compound & space group & case & theory & remark & principal ³³S hyperfine value (smallest in size) [MHz] & principal ³³S hyperfine value (middle in size) [MHz] & principal ³³S hyperfine value (largest in size) [MHz] \\
\hline
C & Fd$\bar{3}$m & carbon–sulfur defect pair (C$_{i}$–S$_{C}$), charge +1, spin 1/2, about C1 symmetry, nucleus: S with 5 C at 1.65 to 1.78 Å, part of the defect, 2.79 Å from the atom with the most spin & DFT-HSE06 & the isotropic part lacks core polarization & 0.00 & -1.95 & -2.80 \\
Si & - & nickel–sulfur defect pair (Ni$_{i}$–S$_{Si}$), charge +1, spin 1/2, about C1 symmetry, nucleus: S with 1 Ni at 2.22 Å and 3 Si at 2.29 to 2.49 Å, part of the defect, 2.22 Å from the atom with the most spin & DFT-HSE06 & the isotropic part lacks core polarization & 171 & 172 & 181 \\
4H-SiC & P6$_3$mc & sulfur–oxygen defect pair (S$_{C}$–O$_{C}$), 4H polytype, charge +1, spin 1/2, on the hexagonal site of C and the hexagonal site of C, about C1 symmetry, nucleus: S with 4 Si at 2.15 to 2.48 Å, part of the defect, 3.61 Å from the atom with the most spin & DFT-HSE06 & probably depends on the cell's size; sensitive to the k-mesh; the isotropic part lacks core polarization & 1.61 & 2.11 & 6.04 \\
c-BN & - & sulfur–carbon defect pair (S$_{N}$–C$_{N}$), charge +1, spin 1/2, about Cs symmetry, nucleus: S with 4 B at 1.79 to 1.81 Å, part of the defect, 2.5 Å from the atom with the most spin & DFT-HSE06 & the isotropic part lacks core polarization & 16.2 & 17.4 & 54.9 \\
MgO & - & sulfur at the oxygen position, charge +3, spin 1/2, about C1 symmetry, nucleus: S with 1 O at 1.69 Å and 6 Mg at 2.20 to 2.74 Å, part of the defect and with the most spin & DFT-HSE06 & this charge is never the stable one; the isotropic part lacks core polarization & -17.7 & -18.6 & 127 \\